Calculated properties

LiScI4 [C2/m], sheet, 4 layers
functional: r2SCAN+D3(BJ)
electron affinity: 4.55 eV

DyS [Fm-3m]
functional: r2SCAN+SOC
remark: not the ground state
theoretical band gap: 0.00 eV

YSrSe2F [P4/nmm, No. 129], (100) face, film 6.1 angstroms in thickness
functional: HISS
remark: doubtful: it includes the strain energy of another functional's geometry
surface energy: 0.87 J/m2

Al3In3P2Sb4 [P1, No. 1], neutral P_Al (site 1 of 3), relative to the pure elements, supercell of 24 atoms
functional: DFT (PBEsol)
formation energy: 1.81 eV

CuMgAs [P3m1, No. 156]
functional: r2SCAN+D3(BJ)
density of states within about 0.2 eV of the Fermi level: 0.092 states/eV per atom

monoclinic WP2, Sn_W, 1 out of 12
functional: r2SCAN meta-GGA
substitution energy: 4.11 eV

cubic perovskite SrSiO3, H_O, 1 out of 24
functional: HSE06 hybrid DFT
substitution energy: 5.75 eV

InZnMg3 [C2/m, No. 12], (110) face, film 8.1 angstroms in thickness
functional: HSE06 hybrid DFT
theoretical band gap: 0.00 eV